Computed values

formula; space group; system; experiment; functional; remark; result
amorphous InGaZnO4; -; "O atom (neighbours Ga at 1.88 Å (which has 4 O), Zn at 2.02 Å (3 O), Zn at 2.06 Å (5 O), In at 2.34 Å (3 O); 2.62 Å from the defect) at an O vacancy (charge 0; the missing O was bonded to 1 In, 1 Ga and 1 Zn; nearest metals In at 1.6 Å, Ga at 1.6 Å, Zn at 2.7 Å, Zn at 3.1 Å and Ga at 3.4 Å)"; -; LAK on r2SCAN geometries; "such values missed their lab check; a learned potential made the glass"; "¹⁷O C_Q -2.00 MHz; asymmetry η_Q of the quadrupole coupling tensor 0.55"
gas-phase adduct of RhCl(CO)2 with N2H4 preceding protonolysis to Rh(NH2NH)(CO)2 and HCl; -; singlet state; -; ωB97X-D3(BJ); -; "distance between the Rh and Cl atoms whose bond is broken in the reaction 2.33 Å; Mayer bond order (MBO) of the Rh–Cl bond cleaved during the reaction 0.69; distance between the H and N atoms whose bond is broken in the reaction 1.02 Å; Mayer bond order (MBO) of the H–N bond cleaved during the reaction 0.97; rhodium–nitrogen distance for the bond that the reaction forms 2.13 Å; Mayer bond order for the rhodium–nitrogen bond established in the course of the reaction 0.44"
AbA-CbC-stacked bilayer of Janus WSSe (Se-W-S, bottom to top) on WSe2; -; stacking written from the bottom layer up, anion sites capitalized, lattice mismatch fully accommodated by strain; -; optB86b-vdW; not checked against measurements; "electrostatic potential of the top vacuum region relative to the bottom one -709.2 mV; wavenumber of the rigid-layer shear mode 9.4 cm⁻¹; rigid-layer breathing mode frequency 23.8 cm⁻¹"
Ru(0001) surface with a 1/4 ML p(2×2) oxygen adlayer in hcp hollow sites; -; Cl atom (bonded to 3 Ru of the surface) of reacted SiMe2Cl2 (split into C2H6ClSi (on O and Ru) and Cl (on Ru)), θ = 0.99 nm⁻²; -; RPBE ΔSCF on r2SCAN+rVV10 geometries; "not checked against measurements; other products may be lower"; core-level Cl 2p3/2 binding-energy shift (relative to Cl bonded to Si in gaseous SiMe2Cl2, after adding the adsorbate-free surface's work function) -2.10 eV
conversion of H2O2 and GeH2(OH)(SiH3) to H2O and GeH(OH)2(SiH3) in an aqueous medium; -; un-ionized molecules at 1 M in pure water, without explicit solvation; -; ωB97M-V/C-PCM//B3LYP-D4; checked against only a few measurements; ΔG_rxn at 25 °C -369.8 kJ/mol
amorphous SiO2 with 4.1 OH per nm²; -; "O atom (in C6H15O3Si; bonded to C and Si; accepting an H bond from O) of the adsorbed product of the step O-H* + Si(OEt)4 → O-Si(OEt)3* + EtOH, coverage 0.69 per nm²"; -; r2SCAN ΔSCF on r2SCAN+rVV10 geometries; "not checked against measurements; one small patch, and a learned potential made the glass; the surface is metastable, as it has a lower form; the product may have lower forms"; "O 1s core-level shift (CLS) referenced to O bonded to C and Si in gas-phase tetraethoxysilane 0.60 eV; initial-state part of the O 1s shift (relative to O bonded to C and Si in gaseous Si(OEt)4) 1.27 eV; final-state (screening) part of the O 1s shift (relative to O bonded to C and Si in gaseous Si(OEt)4) -0.67 eV"
amorphous TiO2 with 4.1 OH/nm²; -; "bis(ethylcyclopentadienyl)ruthenium adsorbed on a full inhibitor layer of butylphosphonic acid (bound by BuPO3H2 + OH* → PC4H10O3* + H2O; 3.4 per nm²), 1.46 nm² of surface per supercell"; -; HSE06-D3(BJ)//r2SCAN+rVV10; "not checked against measurements; one patch of a glass that a learned potential made"; molecular adsorption energy (negative if bound) -0.91 eV
gas-phase electron-impact dissociative ionization Si2HCl5 + e⁻ → Cl⁺ + SiCl3SiHCl + 2e⁻; -; parent molecule: pentachlorodisilane; -; PBE0-D3(BJ)//ωB97X-D3(BJ); not checked against measurements; thermodynamic threshold energy at 0 K 17.46 eV
the reaction SiFCH3* → SiCH3* + F* on W(110); -; -; -; harmonic transition-state theory on optB88-vdW//rev-vdW-DF2; the same calculation in rev-vdW-DF2 missed its lab check on barriers; "log10 of the rate constant of the forward reaction in s⁻¹ at 200 °C 11.9; log10 of the rate constant of the forward reaction in s⁻¹ at 300 °C 12.0; log10 of the rate constant of the forward reaction in s⁻¹ at 400 °C 12.1; log10 of the reverse rate constant in s⁻¹ at 300 °C, per site at unit coverages 7.3"
Gd/F co-substituted tetragonal ZrO2 of space group P42/nmc, with Gd on 6.25% of cation sites and F on 3.12% of anion sites; -; stress-free, Zr30Gd2O62F2 SQS supercell, one configuration; -; r2SCAN+rVV10; -; "mean Born dynamical charge of Gd 4.06 e; mean Born dynamical charge of Zr 5.41 e; mean Born dynamical charge of O -2.70 e; mean Born dynamical charge of F -1.59 e"
bond scission in Ta(NH)Br* to give TaBr* and NH* on the N-terminated ε-TaN(10-11) slab; -; -; -; harmonic transition-state theory on rev-vdW-DF2; "this method missed its lab check on barriers; the saddle has no imaginary mode on a rigid slab"; "log10 of the rate constant of the forward reaction in s⁻¹ at 200 °C 4.2; log10 of the rate constant of the forward reaction in s⁻¹ at 300 °C 5.7; log10 of the rate constant of the forward reaction in s⁻¹ at 400 °C 6.7; log10 of the reverse rate constant in s⁻¹ at 300 °C, per site at unit coverages 7.9"
amorphous In-Ga-Zn oxide (In:Ga:Zn = 1:1:4); -; "O atom (neighbours Zn at 1.95 Å (which has 4 O), In at 2.11 Å (5 O), In at 2.18 Å (5 O), Zn at 2.21 Å (5 O); 2.82 Å from the defect) at an O vacancy (charge +2; the missing O was bonded to 1 In and 3 Zn; nearest metals Zn at 2.4 Å, Zn at 2.4 Å, Zn at 2.4 Å, In at 2.6 Å and Zn at 3.1 Å)"; -; r2SCAN ΔSCF; "not checked against measurements; a learned potential made the glass; includes a lasting rearrangement of the glass; without the cell's charged background, about 0.2 eV higher per unit of positive charge"; O 1s core-level binding energy shift relative to the O average in the defect-free film 0.38 eV
breaking of the In-N bond in [In(OH)3-NH2]⁻ (a model cluster for InN under alkaline conditions) by HF in aqueous solution; -; 3 additional explicit water molecules, 1 M etchant, pathway in which the metal first binds the incoming group; -; r2SCAN-D4/SMD//B3LYP-D4; "this method missed its lab check; the metal has fewer neighbors than in many solids, so may react far more easily than its film; the metal may hold too few waters; ωB97M-V's barriers on metals are below measured ones"; "Gibbs free energy barrier at 25 °C (largest rise from the reactants or any preceding minimum) 41.8 kJ/mol; log10 of the per-bond transition state theory rate in s⁻¹ at 25 °C in 1 M etchant 5.5"
amorphous Si3N4 surface with 4.3 NH2 nm⁻² and 4.3 NH nm⁻²; -; "reaction N-H* + Hf(MeCp)2Me2 → N-Hf(MeCp)2Me* + CH4 (Hf(MeCp)2Me2 = dimethylbis(methylcyclopentadienyl)hafnium) at a full inhibitor layer of acetylacetone (enol) (bound by Hacac + NH2* → C5H7O2* + NH3; 3.4 per nm²), less one molecule per cell,, 1.16 nm² of surface per supercell"; -; r2SCAN+rVV10; "one patch of a glass that a learned potential made; the slab has a lower form"; "reacting H-C distance at the transition state 1.30 Å; reacting Hf-N distance at the transition state 2.86 Å; reacting N-H distance at the transition state 1.41 Å; reacting Hf-C distance at the transition state 2.50 Å"
hydroxylated alpha-phase Al2O3 (0001) with 15.3 × 10¹⁴ bridging OH groups per cm²; -; "Cl atom (in Cl3Si; bonded to Si; accepting an H bond from O; one of 3 alike) of the adsorbed product of the step O-H* + SiCl4 → O-SiCl3* + HCl, θ = 0.73 nm⁻²"; -; HSE06 ΔSCF on r2SCAN+rVV10 geometries; "its lab check passed, but had no case like this; the product may have lower forms"; binding energy E_b of the chlorine 2p3/2 level with respect to the vacuum level of the surface without adsorbates (calibrated to one measured line) 204.62 eV
free-standing HfO2 slab (parent phase: monoclinic P21/c, orientation: (-111), cation layers: 6); -; bare slab, 1 Ca_Hf + 1 V_O per 44 Å² cell, Ca in the middle layers; -; one-shot HSE06 on r2SCAN+rVV10 orbitals and geometries; "not checked against measurements; the k-mesh can miss a band edge"; "higher of the two faces' vacuum levels minus the valence band edge energy 7.60 eV; ionization energy of the surface with the lower vacuum level 7.45 eV; electron affinity of the surface with the higher vacuum level 2.93 eV; E_EA on the low-vacuum-level side of the slab 2.77 eV; calculated band gap (counting any surface states) 4.7 eV"
gaseous H3PO4; -; name: phosphoric acid; -; binary-encounter-Bethe (BEB) theory on Hartree-Fock orbitals with an ωB97M-V threshold; not checked against measurements; "Maxwellian-averaged ionization rate coefficient at an electron temperature of 2 eV 7.2e-17 m³/s; Maxwellian-averaged ionization rate coefficient at an electron temperature of 3 eV 7.7e-16 m³/s; Maxwellian-averaged ionization rate coefficient at an electron temperature of 5 eV 6.5e-15 m³/s; Maxwellian-averaged ionization rate coefficient at an electron temperature of 10 eV 4.3e-14 m³/s"
gaseous YCl3(NCMe); -; name: (acetonitrile)trichloroyttrium; -; binary-encounter-Bethe (BEB) theory on Hartree-Fock orbitals with an ωB97M-V threshold; "not checked against measurements; Hartree-Fock's electronic state may differ from DFT's"; "total ionisation cross section σ_ion for 12 eV electrons 0.309 Å²; total ionisation cross section σ_ion for 15 eV electrons 3.00 Å²; total ionisation cross section σ_ion for 20 eV electrons 7.41 Å²; total ionisation cross section σ_ion for 30 eV electrons 13.3 Å²; total ionisation cross section σ_ion for 50 eV electrons 18.1 Å²; total ionisation cross section σ_ion for 70 eV electrons 19.1 Å²"
bare C54-TiSi2(001); -; "surface Ti atom (bonded to 8 Si, and to Cl of the adsorbate; level with the adsorbate-free surface's top heavy atom; one of 2 alike) beside intact adsorbed SiHCl3, coverage 0.64 per nm²"; -; r2SCAN on r2SCAN+rVV10 geometries; "the thin slab distorts; the surface is metastable, as it has a lower form; at best metastable, as a reacted form is lower"; "net Bader charge of the titanium atom in the ground state 1.25 e; final-state partial charge on Ti from Bader analysis, including the charge of the core hole 0.84 e"
the aqueous oxidation of the Si-Si bond of SiH(GeH3)(SiH3)-SiH3 (a cluster model of SiGe) by peracetic acid; -; 3 further explicit waters, etchant at 1 mol/L, one-step oxidation; -; r2SCAN-D4/SMD//B3LYP-D4; this method missed its lab check; "Gibbs free energy of the reactant complex relative to the separated reactants at 25 °C 24.6 kJ/mol; Gibbs energy of the transition state relative to the separated reactants (2 Si-O bonds form, Si-Si breaks, O-O breaks and 4 H transfers, 25 °C) 73.5 kJ/mol; ΔG_PC relative to isolated reactants (T = 25 °C) -437.7 kJ/mol"
(001) silicon with a Si4O5N2 overlayer; -; Si dangling bond (backed by three Si, a model of the Pb1 centre) with P in place of the Si near the interface, at a depth of 1.1 Å in the Si from interface 2; -; HSE06; one site in one model; "integrated spin density in charge state +2 0.00 μB; shortest bond length of the P atom, to Si, charge state +2 2.156 Å; IAO charge of the P atom, charge state +2 -0.07 e"
amorphous Ta2O5 with 4.7 OH/nm²; -; "HfCl4 adsorbed on a full inhibitor layer of trimethoxy(propyl)silane (bound by Si(nPr)(OMe)3 + H* → SiC5H13O2* + CH4O; 1.6 per nm²), 1.27 nm² of surface per supercell"; -; transition-state theory on r2SCAN+rVV10; "not checked against measurements; one patch of a glass that a learned potential made; the slab has a lower form; with estimated vibrations"; "Arrhenius desorption activation energy of the intact molecule at 250 °C 1.44 eV; log10 of the attempt frequency for molecular desorption in s⁻¹ at 250 °C 17.1; log10 of the molecular desorption rate constant in s⁻¹ at 150 °C -0.1; log10 of the molecular desorption rate constant in s⁻¹ at 250 °C 3.2; log10 of the molecular desorption rate constant in s⁻¹ at 350 °C 5.4"
MoSi2-type Ti2Zn; I4/mmm; -; a = 3.04, c = 10.7 Å (MoSi2 type); RPBE; -; "a-axis length 3.041 Å; unit-cell parameter c 10.927 Å"
reaction CHF2Cl(g) + e⁻ → CF2Cl⁺(g) + H⁻(g) + e⁻; -; -; -; r2SCAN-D4//ωB97X-D3(BJ); not checked against measurements; thermodynamic threshold energy at 0 K 11.94 eV
gaseous MoCl4I⁻; -; triplet, anion of: tetrachloroiodomolybdenum; -; r2SCAN-D4//ωB97X-D3(BJ); the singlet is spin-contaminated, so the true gap is probably about twice this; singlet energy relative to the triplet (without ZPE) 0.37 eV
VSi2; P6222; (10-13) surface, outer planes as cut: V/Si2/Si/V2 at depths of 0.0/0.3/0.6/0.9 Å; VSi2 (P6222): work function = 3.2 eV (298 K); rev-vdW-DF2; not checked against measurements; WF 4.6 eV
NH-functionalized TiN(111) with all sites of the next N plane taken by NH; -; aniline adsorbed, lateral cell area 0.93 nm², under 10 Pa of gas; -; transition-state theory on optB88-vdW//r2SCAN+rVV10; not checked against measurements; log10 of the equilibrium site occupancy (fraction of sites) by the intact molecule at 250 °C, neglecting reactions -6.7
gaseous RuF5; -; name: ruthenium pentafluoride; -; ωB97M-V without VV10//ωB97X-D3(BJ); -; magnitude of the dipole moment 0.60 D
amorphous BN with sp² bonding; -; one HF molecule, at the saddle point of the hop through one cell's limiting aperture, a ring window of 9 B and 9 N atoms, centered 2.15 Å from the closest atom of the undeformed glass, nearest contact H–N 1.45 Å; -; r2SCAN+rVV10; "the glass is a bond-switching model; for the intact gas, which may also react with the glass"; "highest harmonic frequency of the guest (host atoms fixed) 2930 cm⁻¹; 2nd highest harmonic frequency of the guest (host atoms fixed) 890 cm⁻¹; guest harm. vib. freq. (3rd highest, glass fixed) 870 cm⁻¹; 4th highest harmonic frequency from the guest-only partial Hessian 390 cm⁻¹; 5th highest harmonic frequency from the guest-only partial Hessian 130 cm⁻¹"
the aqueous cleavage of the Ge-O bond of Ge(OGeH3)(OH)2-OGeH3 (a cluster model of GeO2) by F⁻; -; 3 further explicit waters, etchant at 1 mol/L, associative path; -; ωB97M-V/C-PCM//B3LYP-D4; this method missed its lab check; "Gibbs free energy of the reactant complex relative to the separated reactants at 25 °C 14.3 kJ/mol; Gibbs free energy of the first transition state (Ge-F bond formation) relative to the separated reactants at 25 °C 22.8 kJ/mol; Gibbs free energy of the intermediate (adduct) relative to the separated reactants at 25 °C 1.0 kJ/mol; ΔG(separated reactants → TS2) for Ge–O bond cleavage with 2 transfers of H at 25 °C 60.8 kJ/mol; ΔG_PC relative to isolated reactants (T = 25 °C) 7.8 kJ/mol"
AB-type thermal ALD of Mo on Mo(110) (A = Mo(CH2CHCH2)Cp(CO)2, B = N2O); -; doses: 10 Pa for 2 s then 100 Pa for 10 s, with 5 s purges; -; a mean-field microkinetic model on optB88-vdW//rev-vdW-DF2 (worse than guessing on published processes); "this model missed its lab check; the precursor already loosens a ligand as it lands; the model has no sink for the precursor's carbon, so any that stays limits growth; saturation is unsure, as dense layers rebuild the surface; self-limited growth"; net areal density of Mo atoms added per cycle at 400 °C 1.3 atoms/nm²
Sc-doped rutile TiO2 with 2 Sc replacing Ti and 1 O vacancy per 8 formula units; -; lowest-energy config. found, fully strained (101) epi film on SnO2, SG P1, ideal rutile a, b, c axes; -; PBEsol; "the same calculation in r2SCAN+rVV10 missed its lab check; r2SCAN+rVV10 missed a lab check of how strain shifts anatase's soft mode; undoped rutile TiO2 comes out much too soft"; "wavenumber of the soft transverse optical phonon polarised along a 70 cm⁻¹; wavenumber of the soft transverse optical phonon polarised along b 70 cm⁻¹; soft-mode frequency (E ∥ c) 242 cm⁻¹; soft-mode fraction of the ionic dielectric tensor component ε_ion,aa 0.24; soft-mode fraction of the ionic dielectric tensor component ε_ion,bb 0.24; Δε_soft/ε_ion along c 0.35"